First-principles data

Task: estimate the ωB97M-V/C-PCM//B3LYP-D4 result for OH⁻-mediated In–P bond scission in the InP model cluster In(OH)2(H2O)-PH2 in water (no further explicit waters, etchant at 1 mol/L, hydrolysis) (remark: this method missed its lab check; the metal has fewer neighbors than in many solids, so may react far more easily than its film; the metal may hold too few waters; with so few waters the barrier may be far off; ωB97M-V's barriers on metals are below measured ones).
Answer: ΔG‡(25 °C, largest rise from reactants or any earlier minimum) 110.6 kJ mol⁻¹ and log₁₀(k_TST/s⁻¹) per bond (25 °C, [etchant] = 1 M) -6.6

Task: estimate the r2SCAN-D4/SMD//B3LYP-D4 result for the HCl-mediated splitting of the Sc–O bond in the Sc(OH)2(H2O)-OSi(OH)3 cluster model of scandium silicate in aqueous media (3 further explicit waters, etchant at 1 mol/L, its parts already together, an alternative to the lowest path found, a path on which the metal first binds the new group) (remark: this method missed its lab check; the metal has fewer neighbors than in many solids, so may react far more easily than its film; the metal may hold too few waters; ωB97M-V's barriers on metals are below measured ones; forms with a further bridge, which can be much lower, were left out).
Answer: ΔG‡(25 °C, largest rise from reactants or any earlier minimum) 57.3 kJ mol⁻¹

Task: estimate the LC-ωPBE-D3(BJ)/SMD//B3LYP-D4 result for the aqueous oxidation of the Si-P bond of SiH2(OH)-PH2 (a cluster model of phosphorus-doped silicon) by H2O2 with HCl (3 further explicit waters, etchant at 1 mol/L, its parts already together, multistep oxidation) (remark: this method missed its lab check).
Answer: ΔG‡(25 °C, largest rise from reactants or any earlier minimum) 113.5 kJ mol⁻¹ and log₁₀(k_TST/s⁻¹) per bond (25 °C, [preassociated etchant] = 1 M) -7.1

Task: estimate the ωB97M-V/C-PCM//B3LYP-D4 result for the aqueous cleavage of the Ge-H bond of Ge(GeH3)3-H (a cluster model of germanium) by F⁻ with NH4⁺ (3 further explicit waters, etchant at 1 mol/L, its parts already together, direct path with no adduct) (remark: this method missed its lab check; ωB97M-V's barriers for Ge and SiGe are far above those from measured etch rates).
Answer: ΔG‡(25 °C, largest rise from reactants or any earlier minimum) 158.8 kJ mol⁻¹ and log₁₀(k_TST/s⁻¹) per bond (25 °C, [preassociated etchant] = 1 M) -15.0

Q: What does ωB97M-V/C-PCM//B3LYP-D4 give for the Si–N bond-breaking reaction between H3PO4 and SiF3-NHSiH3 (silicon nitride in the cluster approximation) under aqueous conditions (4 further explicit waters, etchant at 1 mol/L, an alternative to the lowest path found, associative path) (remark: this method missed its lab check; rough, as a constrained structure stands in for a saddle; ωB97M-V's Si-N barriers are far below those from measured etch rates)?
A: The ΔG‡(25 °C, largest rise from reactants or any earlier minimum) is 51.2 kJ mol⁻¹.

Task: estimate the ωB97M-V/C-PCM//B3LYP-D4 result for the aqueous cleavage of the B-O bond of [BF3-OSiH3]⁻ (a cluster model of borosilicate glass) by water (3 further explicit waters, in pure water, an alternative to the lowest path found, dissociative path) (remark: this method missed its lab check; rough, as a constrained structure stands in for a saddle).
Answer: ΔG‡(25 °C, largest rise from reactants or any earlier minimum) 175.4 kJ mol⁻¹

Q: What does ωB97M-V/C-PCM//B3LYP-D4 give for aqueous H2SO5 oxidation of the Si-C bond in a Si(OH)F2-CH3 cluster representing low-k SiCOH (3 further explicit waters, etchant at 1 mol/L, its parts already together, multistep oxidation) (remark: this method missed its lab check; B3LYP-D4 and ωB97M-V disagree, so the saddle may be misplaced; probably too high, as this functional overestimates saddles with a long O-O bond)?
A: The ΔG‡(25 °C, largest rise from reactants or any earlier minimum) is 160.3 kJ mol⁻¹ and the log₁₀(k_TST/s⁻¹) per bond (25 °C, [preassociated etchant] = 1 M) is -15.3.

Task: estimate the ωB97M-V/C-PCM//B3LYP-D4 result for the aqueous oxidation of the Si-Si bond of SiH(OSiH3)(SiH3)-SiH3 (a cluster model of silicon's native oxide) by H2O2 with F⁻ (3 further explicit waters, etchant at 1 mol/L, its parts already together, multistep oxidation) (remark: this method missed its lab check).
Answer: ΔG‡(25 °C, largest rise from reactants or any earlier minimum) 72.3 kJ mol⁻¹ and log₁₀(k_TST/s⁻¹) per bond (25 °C, [preassociated etchant] = 1 M) 0.1

Task: estimate the ωB97M-V/C-PCM//B3LYP-D4 result for the aqueous cleavage of the Si-O bond of SiF3-OTi(OH)3 (a cluster model of a silicate of Ti) by acid hydrolysis with H3O⁺ (3 further explicit waters, etchant at 1 mol/L, associative path) (remark: this method missed its lab check; the metal has fewer neighbors than in many solids, so may react far more easily than its film; the metal may hold too few waters; forms with a further bridge, which can be much lower, were left out).
Answer: ΔG‡(25 °C, largest rise from reactants or any earlier minimum) 43.7 kJ mol⁻¹ and log₁₀(k_TST/s⁻¹) per bond (25 °C, [etchant] = 1 M) 5.1

Task: estimate the ωB97M-V/SMD//B3LYP-D4 result for NH2O⁻-mediated Si–O bond scission in the SiO2 model cluster Si(OSiH3)2(OH)-OSiH3 in water (3 further explicit waters, etchant at 1 mol/L, an alternative to the lowest path found, associative path) (remark: this method missed its lab check).
Answer: ΔG‡(25 °C, largest rise from reactants or any earlier minimum) 89.6 kJ mol⁻¹

Task: estimate the DLPNO-CCSD(T)/CBS//B3LYP-D4 plus ωB97M-V/SMD solvation result for Si–F bond cleavage in Si(OH)3-F by OH⁻ in aqueous solution (1 further explicit water, etchant at 1 mol/L, associative path) (remark: this method missed its lab check; with so few waters the barrier may be far off).
Answer: ΔG‡(25 °C, largest rise from reactants or any earlier minimum) 48.7 kJ mol⁻¹ and log₁₀(k_TST/s⁻¹) per bond (25 °C, [etchant] = 1 M) 4.3

Q: What does LC-ωPBE-D3(BJ)/SMD//B3LYP-D4 give for the aqueous cleavage of the Si-O bond of Si(OH)2-O in the ring Si(OH)2O(SiH2O)3 (a cluster model of SiO2) by HF2⁻ with NH4⁺ (3 further explicit waters, etchant at 1 mol/L, its parts already together, an alternative to the lowest path found, associative path) (remark: this method missed its lab check)?
A: The ΔG‡(25 °C, largest rise from reactants or any earlier minimum) is 52.7 kJ mol⁻¹.

Task: estimate the DLPNO-CCSD(T)/CBS//B3LYP-D4 plus ωB97M-V/SMD solvation result for the aqueous cleavage of the Si-O bond of Si(CH3)2-O in the ring Si(CH3)2O(SiH2O) (a cluster model of a low-k organosilicate) by water (3 further explicit waters, in pure water, associative path) (remark: this method missed its lab check).
Answer: ΔG‡(25 °C, largest rise from reactants or any earlier minimum) 59.5 kJ mol⁻¹ and per-bond log10 TST rate (rate in s⁻¹) in water alone at T = 25 °C 2.4

Q: What does LC-ωPBE-D3(BJ)/SMD//B3LYP-D4 give for aqueous-phase oxidation by H2O2 of the Si-H bond in silicon modeled as a Si(SiH3)3-H cluster (2 further explicit waters, etchant at 1 mol/L, multistep oxidation) (remark: this method missed its lab check)?
A: The ΔG‡(25 °C, largest rise from reactants or any earlier minimum) is 161.9 kJ mol⁻¹ and the log₁₀(k_TST/s⁻¹) per bond (25 °C, [etchant] = 1 M) is -15.6.

Q: What does LC-ωPBE-D3(BJ)/SMD//B3LYP-D4 give for the oxidation of the Ge–Si bond in SiGe (modeled by the cluster GeH(SiH3)(OH)-SiH3) by H2O2 combined with HF in aqueous solution (3 further explicit waters, etchant at 1 mol/L, its parts already together, multistep oxidation) (remark: this method missed its lab check; ωB97M-V's barriers for Ge and SiGe are far above those from measured etch rates)?
A: The ΔG‡(25 °C, largest rise from reactants or any earlier minimum) is 118.8 kJ mol⁻¹ and the log₁₀(k_TST/s⁻¹) per bond (25 °C, [preassociated etchant] = 1 M) is -8.0.

Task: estimate the ωB97M-V/SMD//B3LYP-D4 result for Si-O bond breaking by HF(aq) in SiO2 modeled as a SiF3-OSiH3 cluster (4 further explicit waters, etchant at 1 mol/L, associative path) (remark: this method missed its lab check).
Answer: ΔG‡(25 °C, largest rise from reactants or any earlier minimum) 26.6 kJ mol⁻¹ and log₁₀(k_TST/s⁻¹) per bond (25 °C, [etchant] = 1 M) 8.1